crystal & space group & theory & ρλ along the worst axis [×10⁻¹⁶ Ω m²] \\
\hline
Sr2ZnIn & P4/mmm, tetragonal & r²SCAN & 38.7 \\